Simulation summary

According to r2SCAN, Ba7SrPb4Ti4O24 (P-43m, no. 215) has a shear modulus of 85 GPa and a Young's modulus of 214 GPa.
At the r²SCAN+rVV10 level, cubic KBr(100) deposited on cubic CdTe(100) shows a work of separation of 0.313 J/m², a shortest distance across of 2.99 Å and an interface dipole of -1.19 eV.
According to r²SCAN+rVV10 with HSE06 band edges, P4/mmm Sr2Nb5O9(001) on Fm-3m NaBr(100), fit 2 (remark: this method failed a lab check: a barrier's change between two metals on one substrate) has an electron barrier of 1.72 eV and a hole barrier of 3.62 eV.
At the HSE06 with spin–orbit coupling level, InAlAs (In content 50%)/GaAsSb (Sb content 50%), coherently strained to (001)-oriented InP shows an electron barrier from the first layer into the second of -0.0216 eV, a hole barrier from the first layer into the second of -0.667 eV, a calculated first layer's gap of 1.43 eV and a calculated second layer's gap of 0.741 eV.